Simulation summary

Formula  Case  Method  Remark  Result
gaseous hexafluoroacetylacetone (enol) (Hhfac)  C atom (bonded to 3 F and C; C-F 1.32 to 1.35 Å, C-C 1.54 Å), single molecule in vacuum  PBEsol ΔSCF on r²SCAN+rVV10 geometries  -  C 1s binding energy (referenced to the vacuum level, calibrated to one measured line) 298.55 eV; XPS chemical shift of C 1s vs. C bonded to 4 H in CH$_4$(g) 7.71 eV
clean amorphous InGaZnO$_4$ surface  surface Zn atom (bonded to 3 O, and to C of the adsorbate; 0.9 Å below the adsorbate-free surface's top heavy atom) beside intact adsorbed GaEt3, adsorption density 0.86 nm⁻²  HSE06 ΔSCF on r²SCAN+rVV10 geometries  its lab check passed, but had no case like this; one small patch, and a learned potential made the glass; partly dissociated, with a bond stretched by over 18%; its calibration, in a metal, may not carry over; at best metastable, as a reacted form is lower  Zn 2p3/2 core-level binding energy (CLBE, from the surface's pre-adsorption vacuum level, aligned to one measured peak) 1027.75 eV
aqueous conversion of [Hf(C2H3O2)2(OH)2(H2O)2] (pentagonal bipyramidal, singlet, ligand bound by 3 carboxyl O) to [Hf(C2H3O2)2(OH)2(H2O)3] (capped trigonal prismatic, singlet, ligand bound by 2 carboxyl O)  balanced by liquid water; ligand, in any protonation state: acetate  ωB97M-V/SMD//B3LYP-D4 with 12 explicit outer waters and a learned potential's vibrations  not checked against measurements; unsure by about 10 kJ/mol  standard Gibbs free energy change at 25 °C 16.0 kJ/mol
amorphous Si3N4 with 4.3 NH2 and 4.3 NH per nm²  HfCl4 adsorbed on a full inhibitor layer of pivalic acid (bound by tBuCOOH + NH2* → C5H9O2* + NH3; 3.4 per nm²), less one molecule per cell,, 1.16 nm² cell  r²SCAN+rVV10  one patch of a glass that a learned potential made; the slab has a lower form  shortest Cl–H distance between the molecule and the surface (Cl in the molecule, H in the surface) 2.34 Å; shortest Hf–N distance between the molecule and the surface (Hf in the molecule, N in the surface) 2.60 Å; minimum interatomic distance between Hf of the adsorbed molecule and O of the inhibitor layer 2.09 Å; elevation of the precursor's Hf above the highest non-hydrogen atom of the undisturbed layer -2.5 Å; sum of the Bader net atomic charges over the adsorbed molecule -0.10 e
isolated Ta adatom on O-terminated TiN(111) (a full O monolayer in place of the next N layer)  -  transition-state theory on r²SCAN+rVV10  this method missed its lab check on barriers; an idealized termination; the prefactor is assumed, and may be tenfold off  per-path rate constant for hopping in the lowest-barrier direction at 25 °C 5.8e-09 s⁻¹; per-path rate constant for hopping in the lowest-barrier direction at 100 °C 0.00012 s⁻¹; per-path rate constant for hopping in the lowest-barrier direction at 250 °C 11 s⁻¹; per-path rate constant for hopping in the lowest-barrier direction at 400 °C 6800 s⁻¹
Mo(110) (clean surface)  reaction Al(iBu)3 → C12H26Al* + H* (by C-H scission; Al(iBu)3 = triisobutylaluminium), lateral cell area: 1.54 nm²  RPBE//r²SCAN+rVV10  not checked against measurements  ΔE$_{rxn}$ (separated reactants → adsorbed products, surface annealed) -0.25 eV
amorphous HfO2 with 6.7 OH per nm²  reaction O-H* + HfCpCl3 → O-HfCl3* + CpH (HfCpCl3 = trichloro(cyclopentadienyl)hafnium) at a full inhibitor layer of (dimethylamino)trimethylsilane (bound by SiMe3(NMe2) + H* → SiC3H9* + C2H7N; 2.5 per nm²), 1.19 nm² cell, gas at 10 Pa  transition-state theory on ωB97M-V//r²SCAN+rVV10  not checked against measurements; one patch of a glass that a learned potential made; with estimated vibrations  log10(k/s⁻¹) from the adsorbed state at 250 °C -3.1
H-covered Ru(0001) (θ = 1 ML, fcc sites)  N atom (bonded to 2 H and C, and to Ru of the surface) of intact adsorbed BuNH2, adsorption density 0.99 nm⁻²  r²SCAN ΔSCF on r²SCAN+rVV10 geometries  its lab check passed, but had no case like this  N 1s core-level binding energy (CLBE, Fermi-level reference, aligned to one measured peak) 399.32 eV
bare NiSi(010), in the setting Pnma, whose b is the shortest axis  Ti atom (bonded to 4 Cl, and to Si of the surface) of intact adsorbed TiCl4, coverage 0.89 per nm²  PBEsol ΔSCF on r²SCAN+rVV10 geometries  not checked against measurements; the thin slab distorts; the surface is metastable, as it has a lower form; may be in another magnetic state; at best metastable, as a reacted form is lower; less sure for a transition metal in a compound  ΔBE(Ti 2p3/2) vs. Ti bonded to 4 Cl in gas-phase TiCl$_4$, after adding the work function Φ of the adsorbate-free surface -5.55 eV
gas-phase dissociative ionization e⁻ + SiMe(NH2) → SiMe⁺ + NH2 + 2 e⁻  -  CCSD(T)//ωB97X-D3(BJ)  not checked against measurements  thermodynamic energy threshold E$_{thr}$ at 0 K 11.51 eV
gas-phase reaction SiHCl$_3$ + H$_2$O$_2$ → SiHCl$_2$OOH + HCl  -  CCSD(T)//ωB97X-D3(BJ)  the same calculation in ωB97M-V missed its lab check on activation energies  enthalpy barrier at 298 K with respect to the free reactants on the singlet potential energy surface 87.6 kJ/mol
Hf(NEtMe)4 adsorbed on α-cristobalite SiO2(101) with 4.9 Si-CH3 per nm²  not dissociated, surface concentration 0.61E14 cm-2  r²SCAN+rVV10  -  total Bader charge summed over the adsorbate atoms, net of nuclear charge 0.01 e; vacuum-level change caused by the adsorbate -0.01 eV